Simulation summary

We ran a learned potential, which relaxed it where DFT didn't on YFe3O6 (space group R3) and found that its volume, as a learned potential alone relaxes it is 10.82 Å³ per atom, its formation energy, as a learned potential alone relaxes it is -2.270 eV per atom and its energy above rivals, as a learned potential alone relaxes it is 65 meV per atom.
When Ga5Al(BO3)6 (space group P-3) is calculated with r2SCAN, the volume is 8.5 Å³ per atom.